First-principles data

When Ta16Zn7AgO48 [C2/m] is calculated with r²SCAN, the average sound velocity v_m is 3.49 km s⁻¹, the maximum sound velocity over all directions is 6.77 km s⁻¹, the lowest elastic wave velocity along any direction is 2.33 km s⁻¹, the acoustic impedance Z (polycrystal) is 51.4 MRayl and the κ_min (Cahill, 300 K) is 1.14 W/(m K).

We ran r²SCAN on Ti5N6 [P3] (remark: metallic, and in good metals electrons carry most of the heat) and found that its average sound velocity v_m is 6.47 km s⁻¹, its maximum sound velocity over all directions is 9.85 km s⁻¹, its lowest elastic wave velocity along any direction is 5.74 km s⁻¹, its acoustic impedance Z (polycrystal) is 46.8 MRayl and its κ_min (Cahill, 300 K) is 1.64 W/(m K).

When AlAg2Hf4N2 [P6_3/mmc] is calculated with r²SCAN (remark: metallic, and in good metals electrons carry most of the heat), the average sound velocity v_m is 2.90 km s⁻¹, the maximum sound velocity over all directions is 4.80 km s⁻¹, the lowest elastic wave velocity along any direction is 2.50 km s⁻¹, the acoustic impedance Z (polycrystal) is 53.1 MRayl and the κ_min (Cahill, 300 K) is 0.79 W/(m K).

When PaSc7Bi7AcSr16O48 [P-1] is calculated with r²SCAN, the average sound velocity v_m is 3.68 km s⁻¹, the maximum sound velocity over all directions is 6.05 km s⁻¹, the lowest elastic wave velocity along any direction is 3.06 km s⁻¹, the acoustic impedance Z (polycrystal) is 38.2 MRayl and the κ_min (Cahill, 300 K) is 1.03 W/(m K).

When ZrO2 [P21/m] is calculated with r²SCAN, the average sound velocity v_m is 3.49 km s⁻¹, the maximum sound velocity over all directions is 7.03 km s⁻¹, the lowest elastic wave velocity along any direction is 2.00 km s⁻¹, the acoustic impedance Z (polycrystal) is 30.5 MRayl and the κ_min (Cahill, 300 K) is 1.08 W/(m K).

When CuTa15Si6N24 [P-62m] is calculated with r²SCAN (remark: metallic, and in good metals electrons carry most of the heat), the average sound velocity v_m is 3.11 km s⁻¹, the maximum sound velocity over all directions is 7.33 km s⁻¹, the lowest elastic wave velocity along any direction is 1.70 km s⁻¹, the acoustic impedance Z (polycrystal) is 63.3 MRayl and the κ_min (Cahill, 300 K) is 1.15 W/(m K).

We ran r²SCAN on Hf13AuZn14O42 [P1] and found that its average sound velocity v_m is 3.44 km s⁻¹, its maximum sound velocity over all directions is 6.11 km s⁻¹, its lowest elastic wave velocity along any direction is 2.95 km s⁻¹, its acoustic impedance Z (polycrystal) is 49.3 MRayl and its κ_min (Cahill, 300 K) is 1.12 W/(m K).

When InLi2 [P6/mmm] is calculated with r²SCAN (remark: metallic, and in good metals electrons carry most of the heat), the average sound velocity v_m is 2.85 km s⁻¹, the maximum sound velocity over all directions is 5.19 km s⁻¹, the lowest elastic wave velocity along any direction is 2.42 km s⁻¹, the acoustic impedance Z (polycrystal) is 16.0 MRayl and the κ_min (Cahill, 300 K) is 0.70 W/(m K).

We ran r²SCAN on Zr2Sc2GeS8 [C2/m] and found that its average sound velocity v_m is 3.26 km s⁻¹, its maximum sound velocity over all directions is 6.01 km s⁻¹, its lowest elastic wave velocity along any direction is 2.35 km s⁻¹, its acoustic impedance Z (polycrystal) is 16.7 MRayl and its κ_min (Cahill, 300 K) is 0.70 W/(m K).